Calculated properties

We ran HSEsol on a tetragonal Sc-Pt-Zn compound ScPt₂Zn(110) slab (space group P4/mmm) (9.3 Å thin film) and found that its computed electronic band gap is 0.00 eV.
When monoclinic AcCN₂F (space group P2₁/m) is calculated with mBEEF, the harmonic average of the effective mass of holes over crystal directions is 1.063 m₀.